We ran r²SCAN on orthorhombic MoCrRuPt (Pmmm, no. 47) and found that its imaginary part of the dielectric constant due to interband transitions at 3 eV is 28 and its imaginary part of the dielectric constant due to interband transitions at 5 eV is 8.1. We ran r²SCAN on monoclinic Sc$_4$BiPSe$_2$ (P2/m, no. 10) and found that its imaginary part of the dielectric constant due to interband transitions at 3 eV is 9.1 and its imaginary part of the dielectric constant due to interband transitions at 5 eV is 8.6.